Compound, Symmetry, Functional, Remark, net magnetization [Bohr magnetons per atom]
Y2Ir3Cu, "P4332, cubic", r2SCAN, -, 0.00
HgCd2ZnAs4, "P21, monoclinic", HSE06, -, 0.00
LaAlN2, Pna21, r2SCAN, -, 0.00
Mg2AlSbN4, "Pmn21, orthorhombic", r2SCAN, -, 0.00
MgBe2S3, "R3m, rhombohedral", HSE06, -, 0.00
Ca(OH)Br, "P63mc, hexagonal", r²SCAN+rVV10, -, 0.00
TaCoSi, "F-43m, cubic", r2SCAN, -, 0.00
CsFeAl2F9, "C2/c, monoclinic", r2SCAN, the magnetic order is undecided, 0.00
Cu6V2SeS7, "R3m, rhombohedral", r²SCAN+rVV10, -, 0.00
TlGe2PTe4, "R3m, rhombohedral", r2SCAN, -, 0.00
KCuO2, "Pmmm, orthorhombic", r²SCAN+U, -, 0.00
CsFe2Te2, "Cmmm, orthorhombic", r2SCAN, the magnetic order is undecided, 0.00
Zn2ScAlO5, P63/mmc, r2SCAN, -, 0.00
Li3ScAt6, C2/m, r²SCAN+rVV10, -, 0.00
GaGeSe, "P63mc, hexagonal", r²SCAN+D4, -, 0.00
Li15Cu9Ti8Ge4O36, "P-1, triclinic", r²SCAN+U, -, 0.00
Ca2ReO4(AsO4), C2, r2SCAN, -, 0.00
ZrTa2O7, "C2, monoclinic", r2SCAN, -, 0.00
BaAg2SnTe4, I222, r²SCAN+rVV10, -, 0.00
SrRh2B3, "I4/mmm, tetragonal", PBEsol, -, 0.00
USi2, "I41/amd, tetragonal", r2SCAN, the magnetic order is undecided, 0.00
Al3O3(PO4), R3m, r2SCAN, -, 0.00
Mo3O7F2, Amm2, PBEsol, -, 0.00
Hg2PoSe, "Cmmm, orthorhombic", r²SCAN+rVV10, -, 0.00
KLuMg6Se4S4, "P-3m1, trigonal", r2SCAN, -, 0.00
BaYCu11O8, "P2221, orthorhombic", r²SCAN+U, -, 0.00
RuSi, "F-43m, cubic", r²SCAN+rVV10, -, 0.00
Nb6PtGe, Pm-3, r2SCAN, the magnetic order is undecided, 0.18
Lu2Cu2O5, "Pna21, orthorhombic", r2SCAN, -, 0.00
LiCu3Ti2O6, P63/mcm, r²SCAN+U, -, 0.00
Pb5As4, P-3m1, optB86b-vdW, -, 0.00
BaAu2S2, "I41/amd, tetragonal", r²SCAN+rVV10, -, 0.00